DFT results

MgZn$_3$S$_4$ [Pmm2], +2% biaxial strain in the (001) plane; SevenNet-0 (machine-learned potential); E$_{strained}$ − E$_{unstrained}$: 3.994 meV per atom; direction-averaged in-plane stress σ$_{ip}$ (positive for tension): 1.506 GPa
CdZnO2 [P3m1], -1.5% biaxial strain in the (0001) plane; PET-MAD-S 1.6 (machine-learned potential); E$_{strained}$ − E$_{unstrained}$: 2.893 meV per atom; direction-averaged in-plane stress σ$_{ip}$ (positive for tension): -2.281 GPa
HfTiN$_2$ [P4/mmm], +2% biaxial strain in the (001) plane, other dimensions held; revPBE (remark: doubtful); E$_{strained}$ − E$_{unstrained}$: 15.87 meV per atom
TiNbO4 [Cmmm], +3% uniaxial strain along [001], other dimensions held; PET-OMat-S (machine-learned potential); E$_{strained}$ − E$_{unstrained}$: 11.42 meV per atom; uniaxial stress (tension positive): 10.08 GPa
Sn$_2$Si$_3$C$_2$Ge$_3$ [R3m], +1.2% biaxial strain in the (0001) plane; SevenNet-l3i5 (machine-learned potential) (remark: doubtful: it relaxed to a cell whose proportions differ from the given one's by over 8%); E$_{strained}$ − E$_{unstrained}$: 0.681 meV per atom; direction-averaged in-plane stress σ$_{ip}$ (positive for tension): 0.477 GPa
SnGe$_3$Si$_2$N$_8$ [Imm2], +2% biaxial strain in the (001) plane; PET-OMat-S (machine-learned potential); E$_{strained}$ − E$_{unstrained}$: 8.983 meV per atom; direction-averaged in-plane stress σ$_{ip}$ (positive for tension): 6.793 GPa
zinc-blende FeN [F$\bar{4}$3m], +1.5% biaxial strain in the (001) plane; PET-OMat-S (machine-learned potential); E$_{strained}$ − E$_{unstrained}$: 2.028 meV per atom; direction-averaged in-plane stress σ$_{ip}$ (positive for tension): 2.662 GPa
zinc-blende BeO, -0.8% biaxial strain in the (111) plane; PBE; E$_{strained}$ − E$_{unstrained}$: 1.678 meV per atom; direction-averaged in-plane stress σ$_{ip}$ (positive for tension): -4.448 GPa
HfZr3O8 [P-4m2], +1.5% biaxial strain in the (001) plane, other dimensions held; SevenNet-0 (machine-learned potential); E$_{strained}$ − E$_{unstrained}$: 8.645 meV per atom; direction-averaged in-plane stress σ$_{ip}$ (positive for tension): 7.764 GPa
Li3PO4 [Pnma], -3% biaxial strain in the (001) plane, other dimensions held; PBEsol; E$_{strained}$ − E$_{unstrained}$: 12.93 meV per atom; direction-averaged in-plane stress σ$_{ip}$ (positive for tension): -6.778 GPa
Co$_5$Pt$_2$Cu [P3m1], +0.5% biaxial strain in the (0001) plane; EAM (force field); E$_{strained}$ − E$_{unstrained}$: 0.527 meV per atom; direction-averaged in-plane stress σ$_{ip}$ (positive for tension): 1.415 GPa
Hf$_2$ZrTiO$_8$ [I$\bar{4}$2m], +2% biaxial strain in the (001) plane; MACE-MPA-0 (machine-learned potential); E$_{strained}$ − E$_{unstrained}$: 13.91 meV per atom; direction-averaged in-plane stress σ$_{ip}$ (positive for tension): 9.703 GPa